Computed values

Crystal  Symmetry  System  Method  Result
monoclinic ZrAuRbS3  P2_1/m  197Au Mössbauer parameters  r²SCAN+rVV10  Au Mössbauer ΔEQ 2.51 mm/s; principal EFG component Vzz at the Au site 23.6 ×10²¹ V/m²; quadrupole asymmetry parameter for gold 0.10
monoclinic SnAuNb3  P2_1/m  197Au Mössbauer parameters  r2SCAN meta-GGA  Au Mössbauer ΔEQ -1.48 mm/s; principal EFG component Vzz at the Au site -13.9 ×10²¹ V/m²; quadrupole asymmetry parameter for gold 0.17
orthorhombic AuSrBa2  Cmcm  197Au Mössbauer parameters  r2SCAN meta-GGA  Au Mössbauer ΔEQ -2.33 mm/s; principal EFG component Vzz at the Au site -20.2 ×10²¹ V/m²; quadrupole asymmetry parameter for gold 0.73
cubic InIrHo4  F-43m  193Ir Mössbauer parameters  r2SCAN meta-GGA  Ir Mössbauer ΔEQ 4.42 mm/s; principal EFG component Vzz at the Ir site 28.7 ×10²¹ V/m²; quadrupole asymmetry parameter for iridium 0.00